Calculated properties

Task: estimate the HSE06 result for Cd₄Li₃SbTe₈ (space group P4̄).
Answer: calculated Eg 0.41 eV

Q: What does r2SCAN+DMFT at 600 K with a fixed double counting, paramagnetic give for iron palladium (FePd) (space group P2/m) (double counting: fixed, kelvin: 600)?
A: The Eg (DMFT, paramagnetic) is 0.0 eV, the largest dynamically screened local magnetic moment along a single axis in the paramagnetic phase (DMFT) is 2.67 μ_B and the maximum DMFT instantaneous local moment √⟨m_z²⟩ is 2.85 μ_B.